Computed values

YScCF$_2$ in P3m1, no. 156 / r2SCAN / 4d orbital population per Y atom (occupied states): 1.6 / occupied Y 4d band centre relative to the VBM: -3.12 eV / 3d orbital population per Sc atom (occupied states): 1.4 / occupied Sc 3d band centre relative to the VBM: -2.42 eV / 2p orbital population per C atom (occupied states): 3.5 / occupied C 2p band centre relative to the VBM: -0.82 eV
La$_3$Co$_4$Al$_2$ in C2/m, no. 12 / r2SCAN / 5d orbital population per La atom (occupied states): 2.3 / occupied La 5d band centre relative to E$_F$: -1.98 eV / 4f orbital population per La atom (occupied states): 0.2 / occupied La 4f band centre relative to E$_F$: -1.43 eV / 3d orbital population per Co atom (occupied states): 7.8 / occupied Co 3d band centre relative to E$_F$: -2.21 eV
KNa2PbF8 in P2/m / r2SCAN / 3p orbital population per K atom (occupied states): 6.0 / occupied K 3p band centre relative to the VBM: -9.14 eV / 6s orbital population per Pb atom (occupied states): 0.8 / occupied Pb 6s band centre relative to the VBM: -5.69 eV / 6p orbital population per Pb atom (occupied states): 0.7 / occupied Pb 6p band centre relative to the VBM: -2.52 eV
Ta$_6$Cr$_7$ in R$\bar{3}$m, no. 166 / r2SCAN / 5d orbital population per Ta atom (occupied states): 3.9 / occupied Ta 5d band centre relative to E$_F$: -2.23 eV / 3d orbital population per Cr atom (occupied states): 5.2 / occupied Cr 3d band centre relative to E$_F$: -1.93 eV
thallium tin trichloride in R$\bar{3}$, no. 148 / r²SCAN+rVV10 / 3p orbital population per Cl atom (occupied states): 5.4 / occupied Cl 3p band centre relative to the VBM: -2.11 eV
C$_{22}$H$_{16}$F$_6$N$_4$O$_8$S$_2$U in P$\bar{1}$, no. 2 / r²SCAN+rVV10 / 3p orbital population per S atom (occupied states): 1.4 / occupied S 3p band centre relative to the VBM: -6.53 eV / 2p orbital population per F atom (occupied states): 5.1 / occupied F 2p band centre relative to the VBM: -6.23 eV
Mg$_3$PdIn$_3$Ge$_2$ in P$\bar{6}$2m, no. 189 / r2SCAN / 4s orbital population per Ge atom (occupied states): 1.5 / occupied Ge 4s band centre relative to E$_F$: -8.61 eV / 4p orbital population per Ge atom (occupied states): 3.6 / occupied Ge 4p band centre relative to E$_F$: -2.91 eV
Ho(C2O4)F·4H2O in C2/c / r²SCAN+rVV10 / 2p orbital population per O atom (occupied states): 4.8 / occupied O 2p band centre relative to the VBM: -3.13 eV / 2p orbital population per F atom (occupied states): 5.6 / occupied F 2p band centre relative to the VBM: -2.76 eV
Fe$_3$CoP$_4$ in Pm, no. 6 / r2SCAN / 3d orbital population per Fe atom (occupied states): 7.0 / occupied Fe 3d band centre relative to E$_F$: -2.72 eV / 3d orbital population per Co atom (occupied states): 8.0 / occupied Co 3d band centre relative to E$_F$: -2.74 eV / 3p orbital population per P atom (occupied states): 3.5 / occupied P 3p band centre relative to E$_F$: -5.54 eV
Ca$_2$Zn$_4$Ga$_3$Ge in P$\bar{4}$m2, no. 115 / r2SCAN / 3d orbital population per Zn atom (occupied states): 9.9 / occupied Zn 3d band centre relative to E$_F$: -7.56 eV / 4s orbital population per Ga atom (occupied states): 1.5 / occupied Ga 4s band centre relative to E$_F$: -6.38 eV / 4p orbital population per Ga atom (occupied states): 3.2 / occupied Ga 4p band centre relative to E$_F$: -2.59 eV
Zr3Rh2PdZnAl2 in Amm2 / r2SCAN / 3d orbital population per Zn atom (occupied states): 9.9 / occupied Zn 3d band centre relative to E$_F$: -7.20 eV / 3p orbital population per Al atom (occupied states): 2.3 / occupied Al 3p band centre relative to E$_F$: -2.87 eV
PdTiTe$_2$ in P2$_1$/c, no. 14 / r²SCAN+rVV10 / 4d orbital population per Pd atom (occupied states): 9.3 / occupied Pd 4d band centre relative to E$_F$: -3.55 eV / 3d orbital population per Ti atom (occupied states): 2.8 / occupied Ti 3d band centre relative to E$_F$: -2.12 eV / 5s orbital population per Te atom (occupied states): 1.8 / occupied Te 5s band centre relative to E$_F$: -11.42 eV